At the r2SCAN+D3(BJ) level, GaS (C2/m) shows a cell length a of 16.00 Å, a b-axis length of 3.579 Å and a lattice parameter c of 9.395 Å.
At the DFT (r2SCAN) level, Ta substituting for Ti in TiS (P63/mmc) (1 in 18) shows an energy of substitution of 1.4 eV.
At the DFT (LDA) level, a (110)-oriented surface of CoNbTi2 (P4/mmm) (8.5 Å slab) shows a calculated Eg of 0.0 eV.
At the DFT (r2SCAN) level, Co3Ge2Si (P-3m1) shows a ΔEf of 0.0 eV/atom.